{"compound": "tetragonal NiCu2 intermetallic", "space_group": "I4/mmm", "method": "optPBE-vdW", "remark": "without LO-TO splitting", "highest-frequency Γ mode without LO–TO splitting [1/cm]": 237}
{"compound": "rhombohedral CuGePS", "space_group": "R3m", "method": "WC", "remark": "without LO-TO splitting", "highest-frequency Γ mode without LO–TO splitting [1/cm]": 400}
{"compound": "cubic CdSe", "space_group": "F-43m", "system": "+1.5% uniaxial strain parallel to [110]", "experimental value": "unstrained CdSe (zincblende, F-43m): zone-centre TO phonon 169 cm⁻¹ (300 K)", "method": "HSE06", "remark": "without LO-TO splitting", "highest-frequency Γ mode without LO–TO splitting [1/cm]": 162}
{"compound": "BaSrSn2S4", "space_group": "P2/m", "method": "r2SCAN", "remark": "without LO-TO splitting", "highest-frequency Γ mode without LO–TO splitting [1/cm]": 243}